First-principles data

We ran harmonic transition-state theory on rev-vdW-DF2 on the reaction Ti(N(CH3)2)4* → Ti(CH3NCH2)(N(CH3)2)3* + H* on Si-terminated C54-TiSi2(111) precovered with 8.8 Si per nm² (1.82 nm² cell) (remark: this method missed its lab check on clean surfaces' barriers; the barrier may be far too high, as the path may not begin at the reactant's lowest pose; the search may have missed a lower arrangement of the layer; may be too fast, as any rise to the separated fragments isn't counted) and found that its log10 of the rate constant of the forward reaction in s⁻¹ at 200 °C is 2.5, its log10 of the rate constant of the forward reaction in s⁻¹ at 300 °C is 4.6, its log10 of the rate constant of the forward reaction in s⁻¹ at 400 °C is 6.0 and its log10 of the reactive sticking coefficient at 300 °C is -2.1. When the reaction CNH* → NH* + C* on Mo/Si-terminated tetragonal MoSi2(110) is calculated with harmonic transition-state theory on rev-vdW-DF2 (remark: this method missed its lab check on barriers), the log10 of the rate constant of the forward reaction in s⁻¹ at 200 °C is 1.1, the log10 of the rate constant of the forward reaction in s⁻¹ at 300 °C is 3.2, the log10 of the rate constant of the forward reaction in s⁻¹ at 400 °C is 4.7 and the log10 of the reverse rate coefficient in s⁻¹ per surface site at 300 °C, for unit coverages of the reacting species is -6.7. We ran harmonic transition-state theory on rev-vdW-DF2 on Ir(CH$_2$CHCHCH$_2$)* → Ir* + CH$_2$CHCHCH$_2$* on the Ir(111) surface (remark: this method missed its lab check on barriers) and found that its log10 of the rate constant of the forward reaction in s⁻¹ at 200 °C is 0.6, its log10 of the rate constant of the forward reaction in s⁻¹ at 300 °C is 2.4, its log10 of the rate constant of the forward reaction in s⁻¹ at 400 °C is 3.7 and its log10 of the reverse rate coefficient in s⁻¹ per surface site at 300 °C, for unit coverages of the reacting species is 7.4. When CH$_3$CH(CH$_3$)OH* → CH$_3$C(CH$_3$)OH* + H* on Rh(111) is calculated with harmonic transition-state theory on RPBE//rev-vdW-DF2, the log10 of the rate constant of the forward reaction in s⁻¹ at 200 °C is 2.2, the log10 of the rate constant of the forward reaction in s⁻¹ at 300 °C is 4.1, the log10 of the rate constant of the forward reaction in s⁻¹ at 400 °C is 5.4, the log10 of the reverse rate coefficient in s⁻¹ per surface site at 300 °C, for unit coverages of the reacting species is 6.6 and the log10 of the reactive sticking coefficient at 300 °C is -13.4. We ran harmonic transition-state theory on optB88-vdW//rev-vdW-DF2 on the reaction SiHOCH(CH2N(CH3)2)(CH3)* → dmap* + SiH* on Ni(111) (dmap: 1-dimethylamino-2-propoxide) (remark: the same calculation in rev-vdW-DF2 missed its lab check on barriers) and found that its log10 of the rate constant of the forward reaction in s⁻¹ at 200 °C is 3.4, its log10 of the rate constant of the forward reaction in s⁻¹ at 300 °C is 5.1, its log10 of the rate constant of the forward reaction in s⁻¹ at 400 °C is 6.3 and its log10 of the reverse rate coefficient in s⁻¹ per surface site at 300 °C, for unit coverages of the reacting species is 6.9. We ran harmonic transition-state theory on rev-vdW-DF2 on the reaction Ru(tmm)(CO)3* → Ru(CH2C(CH)CH2)(CO)3* + H* on Ru(0001) precovered with 10.1 H per nm² (1.59 nm² cell, tmm: trimethylenemethane) (remark: this method missed its lab check on clean surfaces' barriers; an adsorbed state may be short-lived; the search may have missed a lower arrangement of the layer; may be too fast, as any rise to the separated fragments isn't counted) and found that its log10 of the rate constant of the forward reaction in s⁻¹ at 200 °C is 12.3, its log10 of the rate constant of the forward reaction in s⁻¹ at 300 °C is 12.5 and its log10 of the rate constant of the forward reaction in s⁻¹ at 400 °C is 12.6. We ran harmonic transition-state theory on optB88-vdW//rev-vdW-DF2 on the reaction Ni(iPr-amd)2* + H* → Ni(iPr-amd)* + HiPr-amd* on Ni/Si-terminated NiSi(111) (HiPr-amd: N,N'-diisopropylacetamidine, iPr-amd: N,N'-diisopropylacetamidinate) (remark: the same calculation in rev-vdW-DF2 missed its lab check on barriers; the path may rise further; the barrier may be far too high, as the path may not begin at the reactant's lowest pose; only an estimate, as no saddle converged) and found that its log10 k$_{fwd}$ (s⁻¹ per site, unit coverages) at 200 °C is -8.9, its log10 k$_{fwd}$ (s⁻¹ per site, unit coverages) at 300 °C is -5.2, its log10 k$_{fwd}$ (s⁻¹ per site, unit coverages) at 400 °C is -2.7 and its log10 of the reverse rate coefficient in s⁻¹ per surface site at 300 °C, for unit coverages of the reacting species is -22.1. When the reaction CH2CHCH* + O* → CHCHCH* + OH* on Co(0001) is calculated with harmonic transition-state theory on rev-vdW-DF2 (remark: this method missed its lab check on barriers), the log10 k$_{fwd}$ (s⁻¹ per site, unit coverages) at 200 °C is 2.6, the log10 k$_{fwd}$ (s⁻¹ per site, unit coverages) at 300 °C is 4.5, the log10 k$_{fwd}$ (s⁻¹ per site, unit coverages) at 400 °C is 5.8 and the log10 of the reverse rate coefficient in s⁻¹ per surface site at 300 °C, for unit coverages of the reacting species is 5.9. We ran harmonic transition-state theory on optB88-vdW//rev-vdW-DF2 on the reaction SiH2I2* → SiH2I* + I* on Si-terminated IrSi(011) (axes b < a < c) (remark: the same calculation in rev-vdW-DF2 missed its lab check on barriers; it probably has a faster way to split; the saddle is mainly another motion than the bond's breaking; further bonds break past the saddle) and found that its log10 of the rate constant of the forward reaction in s⁻¹ at 200 °C is 9.9, its log10 of the rate constant of the forward reaction in s⁻¹ at 300 °C is 10.3, its log10 of the rate constant of the forward reaction in s⁻¹ at 400 °C is 10.6, its log10 of the reverse rate coefficient in s⁻¹ per surface site at 300 °C, for unit coverages of the reacting species is -4.5 and its log10 of the reactive sticking coefficient at 300 °C is -0.2. We ran harmonic transition-state theory on optB88-vdW//rev-vdW-DF2 on CH$_2$NH$_2$* → CH$_2$NH* + H* on Cu(111) (remark: the same calculation in rev-vdW-DF2 missed its lab check on barriers) and found that its log10 of the rate constant of the forward reaction in s⁻¹ at 200 °C is 4.6, its log10 of the rate constant of the forward reaction in s⁻¹ at 300 °C is 6.5, its log10 of the rate constant of the forward reaction in s⁻¹ at 400 °C is 7.8 and its log10 of the reverse rate coefficient in s⁻¹ per surface site at 300 °C, for unit coverages of the reacting species is 5.5. When the elementary step TiCl$_2$* → TiCl* + Cl* on the Al-terminated (110) surface of γ-TiAl is calculated with harmonic transition-state theory on optB88-vdW//rev-vdW-DF2 (remark: the same calculation in rev-vdW-DF2 missed its lab check on barriers), the log10 of the rate constant of the forward reaction in s⁻¹ at 200 °C is 3.3, the log10 of the rate constant of the forward reaction in s⁻¹ at 300 °C is 5.0, the log10 of the rate constant of the forward reaction in s⁻¹ at 400 °C is 6.1 and the log10 of the reverse rate coefficient in s⁻¹ per surface site at 300 °C, for unit coverages of the reacting species is 11.3. We ran harmonic transition-state theory on r²SCAN+rVV10//rev-vdW-DF2 on the reaction CH3CCH2* → CH2CCH2* + H* on Ni-terminated δ-Ni2Si(100) (axes b < a < c) (remark: the same calculation in rev-vdW-DF2 missed its lab check on barriers) and found that its log10 of the rate constant of the forward reaction in s⁻¹ at 200 °C is 4.7, its log10 of the rate constant of the forward reaction in s⁻¹ at 300 °C is 6.1, its log10 of the rate constant of the forward reaction in s⁻¹ at 400 °C is 7.1 and its log10 of the reverse rate coefficient in s⁻¹ per surface site at 300 °C, for unit coverages of the reacting species is 8.0. When Al(CH$_3$)BrCl(a) → Al(CH$_3$)Br(a) + Cl(a) on Al$_3$Sc(111)-Al/Sc is calculated with harmonic transition-state theory on optB88-vdW//rev-vdW-DF2 (remark: the same calculation in rev-vdW-DF2 missed its lab check on barriers), the log10 of the rate constant of the forward reaction in s⁻¹ at 200 °C is 10.8, the log10 of the rate constant of the forward reaction in s⁻¹ at 300 °C is 11.0, the log10 of the rate constant of the forward reaction in s⁻¹ at 400 °C is 11.3, the log10 of the reverse rate coefficient in s⁻¹ per surface site at 300 °C, for unit coverages of the reacting species is 9.9 and the log10 of the reactive sticking coefficient at 300 °C is 0.0. When the elementary step H$_2$O* + O* → 2OH* on CoAl(110) with mixed Al/Co termination is calculated with harmonic transition-state theory on RPBE//rev-vdW-DF2 (remark: a lower minimum lies just before the saddle), the log10 k$_{fwd}$ (s⁻¹ per site, unit coverages) at 200 °C is 12.3, the log10 k$_{fwd}$ (s⁻¹ per site, unit coverages) at 300 °C is 12.2 and the log10 k$_{fwd}$ (s⁻¹ per site, unit coverages) at 400 °C is 12.1. We ran harmonic transition-state theory on RPBE//rev-vdW-DF2 on decomposition of adsorbed Al(CH2CHCH2)Cl2 to adsorbed AlCl2 and adsorbed CH2CHCH2 on Al/Ni-terminated NiAl(110) and found that its log10 of the rate constant of the forward reaction in s⁻¹ at 200 °C is 7.9, its log10 of the rate constant of the forward reaction in s⁻¹ at 300 °C is 8.7, its log10 of the rate constant of the forward reaction in s⁻¹ at 400 °C is 9.2, its log10 of the reverse rate coefficient in s⁻¹ per surface site at 300 °C, for unit coverages of the reacting species is 9.7 and its log10 of the reactive sticking coefficient at 300 °C is -4.9. When CH$_3$* + O* -> CH$_2$* + OH* on Mo (321) is calculated with harmonic transition-state theory on RPBE//rev-vdW-DF2, the log10 k$_{fwd}$ (s⁻¹ per site, unit coverages) at 200 °C is -0.3, the log10 k$_{fwd}$ (s⁻¹ per site, unit coverages) at 300 °C is 2.0, the log10 k$_{fwd}$ (s⁻¹ per site, unit coverages) at 400 °C is 3.6 and the log10 of the reverse rate coefficient in s⁻¹ per surface site at 300 °C, for unit coverages of the reacting species is 7.8.